1. VTl2RbS4 (space group I-42m, #121): DFT-PBE V/N 30 Å³ per atom
2. Cr2SrTl2O8 (space group R-3m, #166): DFT-HSE06 theoretical band gap E_g 3.5 eV